{"compound": "C12H30I4N2", "space_group": "C2/m", "method": "r²SCAN+rVV10 shifted to the HSE06 gap", "refractive index extrapolated to infinite wavelength": 1.94, "high-frequency dielectric constant": 3.77, "refractive index at a wavelength of 589 nm": 2.23, "Δn(λ → ∞)": 0.719, "589 nm birefringence": 1.333, "energy at which direct absorption first reaches 1 per micrometre [eV]": 2.81}
{"compound": "KZnO2Cl3", "space_group": "P21/c", "method": "r²SCAN+rVV10", "depth of the other spin channel's band edge below the valence band maximum [eV]": 0.24, "CBM offset between the two spin channels [eV]": 2.45}
{"compound": "CuPt8Ca3", "space_group": "R3m", "method": "r2SCAN", "Ca 3d partial density of states at the Fermi level per eV per Ca atom": 0.22, "Pt 5d partial density of states at the Fermi level per eV per Pt atom": 0.57, "Cu 3d partial density of states at the Fermi level per eV per Cu atom": 0.090}
{"compound": "Ag6ScY2", "space_group": "C2/m", "method": "r2SCAN", "density of states at the Fermi level [per eV per atom]": 0.50}